Compound, Symmetry, Method, Result
Ag-Au-In compound Ag2AuIn, I4/mmm, DFT-r2SCAN, "unscreened Drude plasma frequency ħω_p 8.31 eV; minimum principal-axis bare plasma energy ħω_p,min 7.39 eV; plasmonic figure of merit −ε′/ε″ at 633 nm 1.4; absorptance averaged over the solar spectrum in the opaque limit 17 %; luminous transmittance of a 10 nm thick film 26 %; width of the energy range where the principal components of Re ε differ in sign 0.00 eV"
PbFCl-type LaSeF, P4/nmm, DFT-r2SCAN, formation energy from the elements -3.34 eV/atom
lanthanum ruthenium arsenide (LaRu2As2), P4/nmm, DFT-r2SCAN, shear elastic modulus 54.8 GPa; E-modulus 147 GPa; Poisson's ratio 0.34; calculated density 8.84 g/cc; bulk modulus (K) 153 GPa; A^U 0.05
cesium manganese bromide (Cs3Mn2Br8), R-3m, r2SCAN+U+rVV10, average volume per atom 37.1 Å^3/atom
Ti-Pd-Zn compound Ti3Pd2Zn, Pmmm, DFT-r2SCAN, average partial charge on titanium by Bader partitioning 1.16 e; average partial charge on palladium by Bader partitioning -1.33 e; average partial charge on zinc by Bader partitioning -0.82 e
lithium gallium aluminum telluride (Li2GaAlTe4), I-4, r2SCAN+rVV10, occupation n_4s per Ga atom 1.1; Ga 4s-band center vs. VBM (occupied states) -6.69 eV; occupation n_4p per Ga atom 1.9; occupation n_3p per Al atom 1.8; occupation n_5s per Te atom 1.7; Te 5s-band center vs. VBM (occupied states) -10.52 eV
copper chromium oxide (Cu3CrO6), R-3, DFT-r2SCAN, Cr–O nearest-neighbor distance 1.88 Å; Cu–O nearest-neighbor distance 1.88 Å
sodium thallium plutonium chloride (Na2TlPuCl6), R3, r2SCAN+rVV10, net magnetization 0.21 T
C22H40N4, P-1, r2SCAN+rVV10, occupation n_2p per C atom 2.9; C 2p-band center vs. VBM (occupied states) -5.26 eV; occupation n_1s per H atom 0.7; H 1s-band center vs. VBM (occupied states) -5.50 eV; occupation n_2p per N atom 3.6; N 2p-band center vs. VBM (occupied states) -4.48 eV
C6H8Cl8N4Pt, Pnnm, r2SCAN+rVV10 shifted to the HSE06 gap, "n (E ∥ a, λ = 589 nm) 1.99; real part of the refractive index for E ∥ b at 589 nm 1.92; refractive index at 589 nm for light polarized along c 1.81"
GeAs4Se8, F-43m, r2SCAN+rVV10, occupation n_4s per Ge atom 1.3; Ge 4s-band center vs. VBM (occupied states) -9.89 eV; occupation n_4p per Ge atom 2.3; occupation n_4s per As atom 1.9; As 4s-band center vs. VBM (occupied states) -10.18 eV; occupation n_4p per As atom 2.7
C7H4FeN2O6, Pna21, r2SCAN+rVV10 shifted to the HSE06 gap, "n (E ∥ a, λ = 589 nm) 1.62; real part of the refractive index for E ∥ b at 589 nm 1.49; refractive index at 589 nm for light polarized along c 1.76"